Simulation summary

orthorhombic Lu3 P6 Y1 Zr2 (space group Amm2) was studied in PET-OMat-S (machine-learned potential), where its V/N equals 20.4 Å³/atom.

orthorhombic Nb1 Ta1 W1 (space group Imma) was studied in HSE06, where its lowest optical-branch frequency at the BZ center (negative for an imaginary mode) equals 109.9 cm^-1.

rhombohedral Ag1 Au1 (space group R-3m) was studied in r2SCAN, where its length of lattice vector a equals 2.916 Å, its c equals 14.16 Å, its calculated density equals 14.56 g/cm3 and its mean distance to the closest neighbouring atom equals 2.900 Å.

Within PBEsol, monoclinic H1 I1 K2 Se1 (space group P21/m) is found to have an ε(0) of 6.0.

hexagonal Sb2Te ((10-10) biaxial strain, ε = +1.5%) was studied in r2SCAN+D3(BJ), where its DOS within ~0.2 eV of E_F equals 0.066 states/eV per atom, its strain-induced change in total energy equals 2.282 meV atom⁻¹ and its mean in-plane stress (negative in compression) equals 0.766 GPa.

monoclinic Al2 I1 Na1 S3 (space group Cm) ((001) biaxial strain, ε = -2.25%) was studied in HSE06, where its calculated band-gap energy equals 3.46 eV.

Cs2FCl (space group R-3m) was studied in r2SCAN, where its V/N equals 34.1 Å³/atom.

orthorhombic Br3 Cs2 F1 H2 (space group Fmm2) was studied in HSE06, where its calculated smallest valence-to-conduction band gap at the same k-point equals 5.154 eV.

Within PBEsol, orthorhombic Br1 Cl3 Hg1 Na2 (space group Amm2) is found to have a V/N of 25.9 Å³/atom.

monoclinic As4 Ta3 W1 (space group C2) was studied in BEEF-vdW, where its DOS within ~0.2 eV of E_F equals 0.443 states/eV per atom.

Within MACE-MPA-0 (machine-learned potential), Ca3AlO (space group Pm-3m) (+1% uniaxial strain along [110]) (remark: without LO-TO splitting) is found to have a maximum zone-center phonon frequency (no LO-TO splitting) of 267 cm^-1.

trigonal C6 Nb1 Ti5 (space group P-3m1) was studied in PET-OMat-S (machine-learned potential), where its enthalpy of formation equals -0.82 eV per atom.

monoclinic Li2 Na2 O4 Ti1 (space group C2/m) was studied in r2SCAN (remark: without LO-TO splitting), where its maximum zone-center phonon frequency (no LO-TO splitting) equals 655 cm^-1.

rhombohedral Fe1 Ir4 (space group R-3m) was studied in r2SCAN+rVV10, where its calculated band-gap energy equals 0.00 eV.

Within AM05, tetragonal Ge1 K2 Mg1 Se4 (space group I-42m) ((110) biaxial strain, ε = +2.4%) is found to have a calculated smallest valence-to-conduction band gap at the same k-point of 1.983 eV.

trigonal K3 Mo1 Na1 O8 W1 (space group P3m1) ([11-20] axis strained by +1%, remaining dimensions unchanged) was studied in PBEsol (remark: doubtful: the cells may differ in a second way, such as a distortion that only some of them made, so their differences needn't come from the stated change; without LO-TO splitting), where its maximum zone-center phonon frequency (no LO-TO splitting) equals 939 cm^-1.